Simulation summary

Calculations on PaB₂O₅ (I4₁/amd) with r²SCAN yield a calculated least direct gap of 1.04 eV.